Calculated properties

Compound & Space group & Case & Theory & Frequency of the lowest Γ-point optical mode (negative values denote imaginary frequencies) [cm-1] \\
\hline
L10 NiCu & P4/mmm, tetragonal & - & PET-OMat-S (machine-learned potential) & 198.4 \\
KYCr$_2$O$_6$ & P4/mmm, tetragonal & - & PET-OMat-S (machine-learned potential) & -96.36 \\
AgGaSSe & R3m & - & optB88-vdW & 64.70 \\
A-type Lu$_2$O$_3$ & - & (0001) plane strained biaxially by -0.75% & PBEsol & 100.7 \\
hcp Zn & - & uniaxial strain ε = -2% along [0001] & PBEsol & 80.03 \\
InGa3Al2Sb6 & P3m1 & - & MACE-MPA-0 (machine-learned potential) & 26.76 \\
GaScO$_3$ & I4/mcm, tetragonal & - & MACE-MPA-0 (machine-learned potential) & -356.0 \\
KAgBr$_2$ & P$\bar{3}$m1, trigonal & - & PET-MAD-S 1.6 (machine-learned potential) & 54.91 \\